Computed values

orthorhombic La<sub>3</sub>PS<sub>2</sub> in No. 71 | r²SCAN+rVV10 | mean Bader basin volume (La): 22.5 Å³ | mean Bader basin volume (P): 31.5 Å³ | mean Bader basin volume (S): 28.7 Å³
VCr5Ge2 in P-4m2 | r²SCAN | mean Bader basin volume (V): 9.9 Å³ | mean Bader basin volume (Cr): 11.0 Å³ | mean Bader basin volume (Ge): 15.4 Å³
tetragonal LaRhPdSbAs in No. 129 | r²SCAN | mean Bader basin volume (La): 22.0 Å³ | mean Bader basin volume (Rh): 20.6 Å³ | mean Bader basin volume (Pd): 19.0 Å³ | mean Bader basin volume (Sb): 21.6 Å³ | mean Bader basin volume (As): 20.3 Å³
monoclinic gadolinium tungsten oxide (Gd<sub>2</sub>W<sub>4</sub>O<sub>15</sub>) in No. 14 | r²SCAN | mean Bader basin volume (Gd): 14.7 Å³ | mean Bader basin volume (W): 11.2 Å³ | mean Bader basin volume (O): 17.3 Å³
tetragonal CaGeAs in No. 129 | r²SCAN | mean Bader basin volume (Ca): 13.9 Å³ | mean Bader basin volume (Ge): 24.7 Å³ | mean Bader basin volume (As): 34.2 Å³
cubic intermetallic ScMgRh<sub>2</sub> in No. 225 | r²SCAN | mean Bader basin volume (Sc): 9.8 Å³ | mean Bader basin volume (Mg): 5.2 Å³ | mean Bader basin volume (Rh): 23.6 Å³
orthorhombic intermetallic Mg<sub>3</sub>FeRh<sub>4</sub> in No. 47 | r²SCAN | mean Bader basin volume (Mg): 5.0 Å³ | mean Bader basin volume (Fe): 10.9 Å³ | mean Bader basin volume (Rh): 22.2 Å³
orthorhombic francium copper chloride (Fr<sub>2</sub>Cu<sub>2</sub>Cl<sub>5</sub>) in No. 74 | r²SCAN+rVV10 | mean Bader basin volume (Fr): 38.2 Å³ | mean Bader basin volume (Cu): 14.4 Å³ | mean Bader basin volume (Cl): 28.7 Å³
tetragonal Ag<sub>6</sub>SiO<sub>4</sub>(SO<sub>4</sub>) in No. 141 | r²SCAN | mean Bader basin volume (Ag): 17.8 Å³ | mean Bader basin volume (Si): 2.8 Å³ | mean Bader basin volume (S): 3.4 Å³ | mean Bader basin volume (O): 13.0 Å³
cubic intermetallic NiGa<sub>2</sub> in No. 225 | r²SCAN | mean Bader basin volume (Ni): 14.4 Å³ | mean Bader basin volume (Ga): 15.1 Å³
TaNb5Rh2 in P-4m2 | r²SCAN | mean Bader basin volume (Ta): 16.4 Å³ | mean Bader basin volume (Nb): 15.5 Å³ | mean Bader basin volume (Rh): 21.3 Å³
CaFeIrP2 in I-4m2 | r²SCAN | mean Bader basin volume (Ca): 12.5 Å³ | mean Bader basin volume (Fe): 11.7 Å³ | mean Bader basin volume (Ir): 19.6 Å³ | mean Bader basin volume (P): 17.3 Å³
tetragonal Y<sub>4</sub>GeAs<sub>2</sub> in No. 122 | r²SCAN | mean Bader basin volume (Y): 17.0 Å³ | mean Bader basin volume (Ge): 34.3 Å³ | mean Bader basin volume (As): 33.1 Å³
cubic intermetallic DyGa<sub>3</sub> in No. 221 | r²SCAN | mean Bader basin volume (Dy): 16.3 Å³ | mean Bader basin volume (Ga): 19.8 Å³
tetragonal intermetallic CaPb in No. 123 | r²SCAN | mean Bader basin volume (Ca): 15.8 Å³ | mean Bader basin volume (Pb): 43.0 Å³
monoclinic TlAgSbTe<sub>3</sub> in No. 11 | r²SCAN+rVV10 | mean Bader basin volume (Tl): 30.1 Å³ | mean Bader basin volume (Ag): 20.0 Å³ | mean Bader basin volume (Sb): 24.0 Å³ | mean Bader basin volume (Te): 37.7 Å³
ZnMnSnSe4 in Imma | r²SCAN | mean Bader basin volume (Zn): 15.7 Å³ | mean Bader basin volume (Mn): 12.0 Å³ | mean Bader basin volume (Sn): 17.3 Å³ | mean Bader basin volume (Se): 30.3 Å³
L12 TaCo3 in Pm-3m | r²SCAN | mean Bader basin volume (Ta): 12.3 Å³ | mean Bader basin volume (Co): 11.7 Å³
orthorhombic lanthanum silver oxide (La<sub>2</sub>AgO) in No. 63 | r²SCAN | mean Bader basin volume (La): 24.6 Å³ | mean Bader basin volume (Ag): 28.2 Å³ | mean Bader basin volume (O): 12.9 Å³
hexagonal sodium zinc telluride (Na<sub>6</sub>ZnTe<sub>4</sub>) in No. 186 | r²SCAN+rVV10 | mean Bader basin volume (Na): 10.8 Å³ | mean Bader basin volume (Zn): 16.2 Å³ | mean Bader basin volume (Te): 59.0 Å³
hexagonal intermetallic Sc<sub>3</sub>Ir<sub>2</sub>PdSn<sub>3</sub> in No. 189 | r²SCAN | mean Bader basin volume (Sc): 10.8 Å³ | mean Bader basin volume (Ir): 26.0 Å³ | mean Bader basin volume (Pd): 20.3 Å³ | mean Bader basin volume (Sn): 21.3 Å³
hexagonal Np(BF<sub>4</sub>)<sub>3</sub> in No. 176 | r²SCAN+U | mean Bader basin volume (Np): 17.6 Å³ | mean Bader basin volume (B): 1.0 Å³ | mean Bader basin volume (F): 14.7 Å³
orthorhombic intermetallic Au<sub>4</sub>Zn<sub>2</sub>In in No. 63 | r²SCAN | mean Bader basin volume (Au): 21.0 Å³ | mean Bader basin volume (Zn): 11.9 Å³ | mean Bader basin volume (In): 16.7 Å³
monoclinic intermetallic Cu<sub>3</sub>Au<sub>8</sub>Ga<sub>2</sub> in No. 10 | r²SCAN | mean Bader basin volume (Cu): 11.1 Å³ | mean Bader basin volume (Au): 20.8 Å³ | mean Bader basin volume (Ga): 12.4 Å³